Simulation summary

BiLaOSe$_{2}$ (space group P4/nmm) | rev-vdW-DF2 | density 6.92 g/cm^3 | decomposition energy ΔE$_{d}$ (compound minus competing phases) 8 meV atom⁻¹
ScCoBC (space group P4/nmm) | r²SCAN | density 4.91 g/cm^3 | cohesive energy (E$_{coh}$) 6.13 eV/atom | DOS at the Fermi level 0.428 per eV per atom